First-principles data

| formula | symmetry | case | method | theoretical energy band gap [eV] | experimental value |
|---|---|---|---|---|---|
| ordered Si0.5Ge0.5O2 | P2221, orthorhombic | m/n superlattice, m = 2, n = 2 | PBEsol+D3 | 4.2 | - |
| TaW3Mo4 | Pmmm, orthorhombic | - | AM05 | 0.0 | - |
| InMnVBr6 | P312 | - | HISS | 0.0 | - |
| ZnScAlSe3Te | P1, triclinic | - | GW (G0W0 from r²SCAN) | 2.6 | - |
| AgGaSe2 (silver selenogallate) | P-4m2, tetragonal | uniaxial strain ∥ [110]: +1.6% | HSE12 | 1.2 | unstrained AgGaSe2 (chalcopyrite, I-42d): band gap = 1.8 eV (298 K) |
| fluorite-type strontium dibromide | - | - | HSE06 | 5.2 | - |
| Cd3ZnS4 | P-4m2 | - | GW (G0W0 from PBEsol) | 2.0 | - |
| NbTa2Ge2Si4 | C222, orthorhombic | - | HSE06 | 0.0 | - |
| ScInW2N6 | Pm | - | HSEsol | 2.4 | - |
| Sr3Ti2ZrO9 | P-3m1, trigonal | (0001)-plane biaxial strain: -2.4% | evGW@r²SCAN | 4.8 | - |
| ordered MgSe0.5Te0.5 | I-42d, tetragonal | (100) biaxial strain, ε∥ = +1.5%, ε⊥ = 0 | GW (G0W0 from r²SCAN) | 3.8 | - |
| GeSi3 | R3m | -0.8% biaxial strain in the (0001) plane | PBE0 | 1.7 | - |
| RbCd4P2As | R-3m, rhombohedral | (0001)-plane biaxial strain: +1% | r²SCANh | 0.7 | - |
| LaBiO2Te | I4mm, tetragonal | keeping the LaYO2Te lattice | HSE06 | 1.6 | - |
| BaSrCuO2Se | I4/mmm, tetragonal | (001)-plane biaxial strain: +1% | HSE06 | 0.0 | - |
| Mg2IrSi2 | P4/mbm | - | r2SCAN | 0.0 | - |